Computed values

## ZnO (space group P63mc) doped with 1.2×10²¹ cm⁻³ I (2.78% of the O sublattice), periodic array of neutral dopants, at the undoped r2SCAN lattice, no spin-orbit coupling
LAK on r2SCAN geometries results
remark: the same calculation in HSE06 missed its lab check
computed change in the band gap on doping (between the host-like band edges): 0.024 eV

## gas-phase reaction W(CO)5(N2) → W(CO)4(N2) + CO
CCSD(T)//PBE0-D3(BJ) results
bond dissociation enthalpy at 298 K: 178.4 kJ/mol

## bare NiSi(010), in the setting Pnma, whose b is the shortest axis, surface Si atom (bonded to 4 Ni and Si, and to C of the adsorbate; 0.1 Å above the adsorbate-free surface's top heavy atom; one of 2 alike) beside reacted RuCp2 (rearranged), coverage 0.89 per nm²
PBEsol ΔSCF on r2SCAN+rVV10 geometries results
remark: its lab check passed, but had no case like this; the thin slab distorts; the surface is metastable, as it has a lower form; other products may be lower
core-level Si 2p3/2 binding energy (from the Fermi level, calibrated to one measured line): 99.49 eV
core-level Si 2p3/2 binding-energy shift (relative to the substrate's own line): -0.28 eV

## a-InGaZnO (In:Ga:Zn = 3:1:2), O atom (bonded to 3 In and 1 Ga; 3.30 Å from the defect) at an O vacancy holding one H (charge +1; as H on metal; the missing O was bonded to 1 In, 1 Ga and 2 Zn; nearest metals Zn at 2.0 Å, Zn at 2.0 Å, In at 2.5 Å, Ga at 2.9 Å and Ga at 3.2 Å)
r²SCAN results
remark: not checked against measurements; a learned potential made the glass; without the cell's charged background, about 0.2 eV higher per unit of positive charge; with the core hole its sign may differ
initial-state O 1s binding-energy shift (relative to its element's mean in the defect-free film): 0.27 eV
initial-state O 1s binding-energy shift (relative to the same atom without the defect): -0.05 eV

## water-induced Si-C bond scission in the Si(OH)$_{3}$-CH$_{2}$SiH$_{3}$ cluster model of SiC or SiCO in aqueous solution, 1 further explicit water, in pure water, direct path with no adduct
ωB97M-V/C-PCM//B3LYP-D4 results
remark: this method missed its lab check
Gibbs energy of the reactant complex relative to the separated reactants (25 °C): 15.4 kJ/mol
Gibbs energy of the transition state relative to the separated reactants (Si-O forms, Si-C breaks and H transfer, 25 °C): 197.4 kJ/mol
Gibbs energy of the product complex relative to the separated reactants (25 °C): -59.6 kJ/mol

## an isolated pair of neutral Cl and Tc atoms, lowest electronic state found, head-on collision, by centre-of-mass energy
scalar-relativistic r2SCAN results
remark: not checked against measurements; r2SCAN's free Tc atom has a configuration that isn't the lowest in CCSD(T)
distance of closest approach (at 1 eV): 1.695 Å
distance of closest approach (at 3 eV): 1.632 Å
distance of closest approach (at 10 eV): 1.486 Å
distance of closest approach (at 30 eV): 1.280 Å
distance of closest approach (at 100 eV): 1.019 Å

## cubic diamond (C), Pd on a lattice site, charge -1, 3 unpaired electrons, no free-carrier scattering, 1e20 defects/cm³, 300 K, relaxation-time approximation
r2SCAN + T-matrix and Boltzmann transport results
remark: this method missed its lab check on dopants that give free carriers; leaves out scattering by the defect's spin or reorientation
phonon frequency (below which 50% of the heat is carried): 12 THz
phonon mean free path (below which 50% of the heat is carried): 170 nm

## lanthanum-doped wurtzite GaN (16.7% of cation sites), (0001) film at -2% biaxial strain, one quasi-random Ga40La8N48 cell
r2SCAN+rVV10 results
mean Bader charge of Ga: 1.63 e
mean Bader charge of La: 1.84 e
mean Bader charge of N: -1.67 e